| Crystal | System | Method | Remark | Result |
|---|---|---|---|---|
| interstitial H in non-crystalline In-Ti oxide of metal ratio In:Ti = 5:1 | Fermi level at the conduction band minimum, against ½H2 | HSE06 | a learned potential made the glass; the activation energy is too high, to judge by measurements on In-Ga-Zn oxides | σ(E_f,min + E_m,LR) over samples, q = +1 0.06 eV |
| V_O defect in amorphous In-Ga-Zn oxide, In/Ga/Zn = 4/1/1 | Fermi level at the conduction band minimum, against ½O2 | DD-PBE0 | a learned potential made the glass; not checked against measurements | σ(E_f,min + E_m,LR) over samples, q = +2 0.28 eV |